Within DFT (PBE), ordered Sc0.5In0.5N [#123] (remark: doubtful) is found to have a static dielectric constant of 77.
Within DFT (PBE), ordered KTa0.5Nb0.5O3 [#6] (remark: doubtful: it includes the strain energy of another functional's geometry) is found to have a formation energy of -2.6 eV per atom.